Simulation summary

Task: estimate the SCC-DFTB (tight binding) result for hexagonal diamond silicon (P63/mmc, hexagonal) (uniaxial [1-100] strain of -1%).
Answer: strain energy 1.031 meV per atom and uniaxial stress (tension positive) -1.622 GPa